Computed values

Formula, Symmetry, Case, Method, Remark, Effective mass enhancement
B2 Mo₀.₅W₀.₅, No. 221, superlattice period 1 + 1, PBEsol+DMFT, doubtful: the result may have an error that comes from the set-up or the analysis, 1.057